Calculated properties

Formula, Symmetry, System, Method, Maximum local spin moment [Bohr magnetons]
lead titanium vanadium sulfide (Pb₂TiVS₆), Pmm2, +1.6% (001) biaxial strain, HSE06, 1.002
Sb₂Cr₂O₇, Fd3̄m, -, r²SCAN, 3.810